DFT results

Formula & Space group & Method & Result \\
\hline
NiPt & Pmmm & r²SCAN & unsigned on-site spin magnetic moment (Ni, w/ SOC) 0.92 μ_B; unsigned on-site spin magnetic moment (Pt, w/ SOC) 0.35 μ_B; total ms (with SOC) 1.19 μB per formula unit \\
Cs₄In₃PuBr₁₂ & Im-3m & r2SCAN+rVV10 & unsigned on-site spin magnetic moment (Pu, w/ SOC) 4.63 μ_B; total ms (with SOC) 4.92 μB per formula unit \\